crystal; space group; case; functional; work function Φ [eV]
monoclinic Mo₂WNb₃(010) slab; #8; 6.4 Å slab; BEEF-vdW; 4.28